DFT results

[r2SCAN] Ba₄Cu₂Sc₂O₉ in Fmmm, no. 69: net magnetization = 0.0 Bohr magnetons per atom
[r2SCAN+rVV10] BaHfS₃ (barium hafnium sulfide) in P6₃/mmc, no. 194: net magnetization = 0.0 Bohr magnetons per atom
[r2SCAN] CoFeO₂ in Aem2, no. 39: net magnetization = 0.0 Bohr magnetons per atom
[HSE06] Rb₂TeO₃ (rubidium tellurite) in P3̄m1, no. 164: net magnetization = 0.0 Bohr magnetons per atom
[PBE] Tl₃PbBr₅ (trithallium lead pentabromide) in I4/mcm, no. 140: net magnetization = 0.0 Bohr magnetons per atom
[r2SCAN+U] Li₂AgFeCl₆ in R3̄, no. 148: net magnetization = 0.0 Bohr magnetons per atom
[HSE06] PbHgOCl₂ in Pmma, no. 51: net magnetization = 0.0 Bohr magnetons per atom
[r2SCAN] AlP₂O₅N in F222, no. 22: net magnetization = 0.0 Bohr magnetons per atom
[PBE] Fe9Rh3Si4 in P-43m: net magnetization = 1.2 Bohr magnetons per atom
[HSE06] Rb₂LiYF₆ in Fm3̄m, no. 225: net magnetization = 0.0 Bohr magnetons per atom
[HSEsol] RbAuI3 in I4/mmm: net magnetization = 0.0 Bohr magnetons per atom
[r2SCANh] SrFeO4 in I41/amd: net magnetization = 0.0 Bohr magnetons per atom
[HSE06] LiAgF₄ in C2/m, no. 12: net magnetization = 0.0 Bohr magnetons per atom
[r2SCAN+U] Mg₄FeO₅ in Cm, no. 8 (remark: the magnetic order is undecided): net magnetization = 0.4 Bohr magnetons per atom
[r2SCAN+U] CrTcF₆ in R3̄, no. 148: net magnetization = 0.1 Bohr magnetons per atom
[rev-vdW-DF2] TlHg2AuO4 in P-1: net magnetization = 0.0 Bohr magnetons per atom
[r2SCAN] KBS₂ (potassium metathioborate) in R3̄c, no. 167: net magnetization = 0.0 Bohr magnetons per atom
[r2SCAN] K₂LaCuNbO₇ in I4mm, no. 107: net magnetization = 0.0 Bohr magnetons per atom
[r2SCAN] Gd2Ir7 in R-3m: net magnetization = 1.5 Bohr magnetons per atom
[PBE] K₂CrMoO₂F₄ in C2/m, no. 12: net magnetization = 0.0 Bohr magnetons per atom
[r2SCAN+U] Cs₃FeWO₅ in Cmc2₁, no. 36: net magnetization = 0.0 Bohr magnetons per atom
[r2SCAN] UCoIrAlSi in P4/nmm, no. 129: net magnetization = 0.0 Bohr magnetons per atom
[r2SCAN] CuMnVO5 in C2/c: net magnetization = 0.0 Bohr magnetons per atom
[r2SCAN] Be (beryllium) in Pnma, no. 62: net magnetization = 0.0 Bohr magnetons per atom